Computed values

Zn16AsO15 [Cm] | B3LYP | magnetization M 0.00 μB per atom
Zr6ZnO [P-1] | r2SCAN meta-GGA | magnetization M 0.00 μB per atom
Y2Ir5B4 [Fmmm] | r2SCAN meta-GGA | magnetization M 0.00 μB per atom
UMoSi [Pnma] | r2SCAN meta-GGA | magnetization M 0.58 μB per atom
Pb9TiO11 [P4] | r2SCAN+rVV10 | magnetization M 0.00 μB per atom
Ga7Sn8RuF40 [P-1] | r2SCAN meta-GGA (remark: the magnetic order is undecided) | magnetization M 0.02 μB per atom
Zr3Ta2Ga3 [P6_3/mcm] | r2SCAN+rVV10 | magnetization M 0.00 μB per atom
AgHg3Cl8 [P-1] | r2SCAN+rVV10 | magnetization M 0.00 μB per atom
Y7WSi8O28 [P1] | r2SCAN meta-GGA (remark: the magnetic order is undecided) | magnetization M 0.07 μB per atom
La2PuO6 [Immm] | r2SCAN meta-GGA (remark: the magnetic order is undecided) | magnetization M 0.22 μB per atom
Sr6Mn3FeO14 [Amm2] | r2SCAN meta-GGA (remark: the magnetic order is undecided) | magnetization M 0.29 μB per atom
Cu2HgSiTe3Se [Cm] | r2SCANh | magnetization M 0.00 μB per atom
Sc5AsSe4 [I4/m] | r2SCAN+rVV10 | magnetization M 0.00 μB per atom
CsGdZnTe3 [Cmcm] | r2SCAN meta-GGA | magnetization M 0.00 μB per atom
Y5Si4 [Pnma] | r2SCAN meta-GGA | magnetization M 0.07 μB per atom
RbCO2N5 [Cc] | r2SCAN meta-GGA | magnetization M 0.00 μB per atom
LiMgPtAl [P4/nmm] | r2SCAN meta-GGA | magnetization M 0.00 μB per atom
modified spinel Co2SiO4 | HSE06 hybrid DFT | magnetization M 0.00 μB per atom
Pd4ZnSi [Pmc21] | r2SCAN meta-GGA | magnetization M 0.00 μB per atom
Bi16O16(CO3)(SO3)7 [P1] | HSE06 hybrid DFT | magnetization M 0.00 μB per atom
MgO [Fm-3m] | r2SCAN+rVV10 | magnetization M 0.00 μB per atom
CCl2F2 [Fdd2] | r2SCAN+rVV10 | magnetization M 0.00 μB per atom
HgAu2GeSeS3 [Cm] | r2SCAN meta-GGA | magnetization M 0.00 μB per atom
BaAgSeF [P4/nmm] | r2SCAN meta-GGA | magnetization M 0.00 μB per atom
NdCo4Sn6 [I-42m] | r2SCAN+rVV10 (remark: 4f moments left out) | magnetization M 0.18 μB per atom
La3Al4 [Immm] | r2SCAN meta-GGA | magnetization M 0.00 μB per atom
Y31MoAg32 [Im-3m] | r2SCAN meta-GGA | magnetization M 0.04 μB per atom
SrB2S4 [R-3] | r2SCAN+rVV10 | magnetization M 0.00 μB per atom
Ag2HgGeSe4 [I-4] | HSE06+D3 | magnetization M 0.00 μB per atom
ZrTaC [C2/m] | r2SCAN meta-GGA | magnetization M 0.00 μB per atom
Sr3Zr2O7 [Ccce] | r2SCAN meta-GGA | magnetization M 0.00 μB per atom
Sc3Ni2Ir [P4/mmm] | r2SCAN+rVV10 | magnetization M 0.00 μB per atom